Simulation summary

Ru7Ir3 (P-6m2, #187), Fe on the Ru site (Fe_{Ru}) (site 4 of 4), Fe doping level: 4.76% | r2SCAN (remark: doubtful) | net spin magnetic moment per cell 2.098 Bohr magnetons
CaMg6VO8 (P4/mmm, #123), neutral Mg vacancy (Vac_{Mg}) (site 3 of 3), supercell size: 32 atoms | BLYP | net spin magnetic moment per cell 4 Bohr magnetons | maximum local spin moment 1.840 Bohr magnetons
K2NiF4-type Ca2SiO4 (I4/mmm, #139), Co on the Si site (Co_{Si}), on 1 of 5 sublattice sites | PBEsol | net spin magnetic moment per cell 1 Bohr magnetons | maximum local spin moment 0.635 Bohr magnetons
In8P3As2Sb3 (Cm, #8), neutral In vacancy (V_{In}) (site 3 of 8), supercell size: 48 atoms | r2SCANh (remark: doubtful) | net spin magnetic moment per cell 1 Bohr magnetons
Hf4ZrSe10 (C2/m), neutral Hf vacancy (site 2 of 2), 45-atom cell | r2SCAN+D3(BJ)-ATM (remark: doubtful: the moment doesn't fit the electron count, so bands are partly filled on this k-mesh) | net spin magnetic moment per cell 1.075 Bohr magnetons | maximum local spin moment 0.175 Bohr magnetons
RbK2Bi (Fm-3m, #225), Sr on the Rb site (Sr_{Rb}), on 1 of 8 sublattice sites | PBEsol+D3 (remark: doubtful) | net spin magnetic moment per cell 0.000 Bohr magnetons | maximum local spin moment 0.000 Bohr magnetons
beta-TaNO, Zn on the Ta site (Zn_{Ta}), on 1 of 8 sublattice sites | r2SCAN+D3(BJ) | net spin magnetic moment per cell 1 Bohr magnetons | maximum local spin moment 0.295 Bohr magnetons
Ga9NAs8 (P31m), neutral As interstitial, 36-atom cell | r2SCAN | net spin magnetic moment per cell 1 Bohr magnetons | maximum local spin moment 0.159 Bohr magnetons
YbBO3 (R-3c), Si substituting for B, 1 in 8 | r2SCAN (remark: 4f levels left out; 4f moments left out) | net spin magnetic moment per cell 1 Bohr magnetons | maximum local spin moment 0.263 Bohr magnetons
Sn2TiO4 (P42/mbc), Ir substituting for Sn, 1 in 8 | LDA | net spin magnetic moment per cell 1 Bohr magnetons | maximum local spin moment 0.639 Bohr magnetons
stannite-type Ag2ZnSnS4, Ta on the Sn site (Ta_{Sn}), on 1 of 4 sublattice sites | SOGGA (remark: doubtful) | net spin magnetic moment per cell 0.482 Bohr magnetons | maximum local spin moment 0.258 Bohr magnetons
Ba2SeTe (P4/mmm, #123), neutral Ba vacancy (V_{Ba}) (next to 4 Se and 2 Te), supercell size: 32 atoms | r2SCAN (remark: doubtful: the moment doesn't fit the electron count, so bands are partly filled on this k-mesh) | net spin magnetic moment per cell 1.83 Bohr magnetons | maximum local spin moment 0.258 Bohr magnetons
scheelite YNbO4, Re on the Nb site (Re_{Nb}), on 1 of 8 sublattice sites | PBEsol | net spin magnetic moment per cell 2 Bohr magnetons | maximum local spin moment 0.909 Bohr magnetons
zero-dimensional perovskite Cs4PbBr6 (R-3c), Bi substituting for Pb, 1 in 4 | PBEsol | net spin magnetic moment per cell 1 Bohr magnetons | maximum local spin moment 0.433 Bohr magnetons
Y2I3 (C2/m), neutral I vacancy (site 3 of 3), 30-atom cell | LDA | net spin magnetic moment per cell 0.999 Bohr magnetons | maximum local spin moment 0.184 Bohr magnetons
Mg2Ni3O8 (C2/m, #12), Co on the Ni site (Co_{Ni}) (site 1 of 2), on 1 of 6 sublattice sites | r2SCAN | net spin magnetic moment per cell 1 Bohr magnetons | maximum local spin moment 0.853 Bohr magnetons